DFT results

Formula	Symmetry	Functional	Mean Ta Bader volume [Å^3]	Mean Fe Bader volume [Å^3]	Mean Co Bader volume [Å^3]	Mean Pt Bader volume [Å^3]
TaFeCoPt	Pmmm, No. 47	DFT (r2SCAN)	12.6	11.0	11.7	18.5